Within PBE, the HO–Si–Si(NH)–F surface dimer is found to have a strain and steric energy of 0.95 eV per dimer. H–Si–S–Si–OCH3 dimers at −2% strain was studied in PBE, where its strain and steric energy equals 0.30 eV per dimer and its ionization energy equals 4.20 eV. F–Si(O)–NH–Si–H dimers was studied in PBE, where its strain and steric energy equals 0.58 eV per dimer. Within PBE, the H₂N–Si–O–Si–F surface dimer under +0.5% strain is found to have a strain and steric energy of -0.24 eV per dimer and an ionization energy of 4.93 eV. the H₂N–Si–O–Si(CH₂)(O)–F dimer under +0.5% strain was studied in PBE, where its strain and steric energy equals 1.33 eV per dimer and its ionization energy equals 4.59 eV. Within PBE, the H₂N-Si-NH-Si-CH₃ dimer structure is found to have a strain and steric energy of 0.55 eV per dimer and an ionization energy of 3.60 eV. the O-bridged dimer H₃CO–Si(NH)–O–Si(NH)–CN on a surface strained by +1.5% was studied in PBE, where its strain and steric energy equals 1.45 eV per dimer and its ionization energy equals 5.46 eV. Within PBE, F–Si–Si(NH)–OH dimers at +0.5% strain is found to have a strain and steric energy of 0.95 eV per dimer. the HO–Si–CH₂–Si–Cl surface dimer was studied in PBE, where its strain and steric energy equals 0.50 eV per dimer and its ionization energy equals 4.90 eV. the H₃C–Si(O)(O)–Si–OH surface dimer under −2% strain was studied in PBE, where its strain and steric energy equals 0.98 eV per dimer and its ionization energy equals 3.84 eV. Within PBE, the Si(NH)(O)–O–Si dimer terminated by HO (left) and CCH (right) under +0.5% strain is found to have a strain and steric energy of 0.63 eV per dimer. Within PBE, the H-Si-CH₂-Si(O)-OCH₃ dimer structure at a strain of +1.5% is found to have a strain and steric energy of 0.88 eV per dimer and an ionization energy of 3.58 eV. F–Si(O)–Si(O)(O)–H dimers at −1% strain was studied in PBE, where its strain and steric energy equals 1.90 eV per dimer and its ionization energy equals 5.42 eV. H–Si–NH–Si–OH dimers was studied in PBE, where its strain and steric energy equals -0.03 eV per dimer and its ionization energy equals 3.97 eV. Within PBE, the NC-Si(NH)-Si-H dimer structure (ε = +1.5%) is found to have a strain and steric energy of 1.10 eV per dimer. Within PBE, HO–Si–Si(O)–CH3 dimers at +1% strain is found to have a strain and steric energy of 1.02 eV per dimer.